Compound, System, Theory, Remark, Result
clean monoclinic HfO₂(-111), "ordered monolayer of the phosphonic acid C6H7O3P (R-PO(OH)2 → RPO3H* + H*, R = phenyl, H* on a surface anion)", optB88-vdW on rev-vdW-DF2 geometries, "this kind of calculation missed its lab check; at one density or more, a proton has passed between the heads, so the equation gives their average form; at one density or more, protons moved, so the layer isn't quite the equation's product", packing density with the lower energy per molecule (2.29 vs. 4.58) 2.29 molecules/nm²
clean copper (100) surface, "ordered monolayer of the phosphonic acid C10H6F17O3P (R-PO(OH)2 → RPO3H* + ½ H2, R = 1H,1H,2H,2H-perfluorodecyl)", optB88-vdW on rev-vdW-DF2 geometries, this kind of calculation missed its lab check, "grafting density giving the lowest per-molecule energy (of 2.25, 2.63 and 3.16) 2.63 molecules/nm²"